Calculated properties

WMoS3Te (P3m1); PBE+D3(BJ); E_form: -0.8 eV/atom
trigonal NbSi4C3Ge2 (P3m1), external pressure of 9 GPa; GFN1-xTB (tight binding); cell volume per atom: 13 Å3/atom
cubic cesium lead trichloride (Pm-3m); GGA-PBE; polycrystalline Poisson's ratio ν (Hill average): 0.314; longitudinal sound velocity v_l (polycrystalline): 2.963 km s⁻¹; shear sound speed (polycrystalline): 1.544 km s⁻¹; Debye characteristic temperature from elastic data: 153.2 K; vs observed: Poisson's ratio = 0.373 (cubic perovskite, 323 K, Hill average of single-crystal constants, pulse ultrasonic elastic constants), longitudinal speed of sound = 2.594 km/s (cubic perovskite, 323 K, isotropic Hill average from single-crystal constants, pulse ultrasonic elastic constants), transverse speed of sound = 1.166 km/s (cubic perovskite, 323 K, isotropic Hill average from single-crystal constants, pulse ultrasonic elastic constants), Debye temperature = 119 K (cubic perovskite, single crystal, 323 K, from elastic constants, isotropic Hill average from single-crystal elastic constants, ultrasonic pulse)
orthorhombic ZnPbPSb (Pmm2); PET-OMat-S (machine-learned potential) (remark: without LO-TO splitting); highest optical phonon frequency at Γ: 275 cm^-1
2H β-gallium(II) selenide; PBE+D3(BJ); crystal density: 5.032 g/cm³; average nearest-neighbor distance: 2.460 angstrom; unit cell dimension a: 3.771 angstrom; c-axis lattice parameter: 15.94 angstrom; min. NN distance for Ga: 2.443 angstrom; vs observed: density = 5.03 g/cm³ (hexagonal), a = 3.755, c = 15.94 Å (hexagonal)
monoclinic ordered Sn0.5Si1.5GeC (Cm); GGA-PBE; density of states within about 0.2 eV of the Fermi energy: 0.086 states/eV per atom
monoclinic ordered Hf0.5Ti0.5WSi2 (Pm); GGA-PBEsol; E_form: -0.4 eV/atom
CuPt-ordered InP0.5As0.5, (0001)-plane biaxial strain: +3%, cell clamped out of plane; PW91; strain energy: 19.36 meV/atom; average in-plane stress (σ_xx + σ_yy)/2 (tensile > 0): 3.387 GPa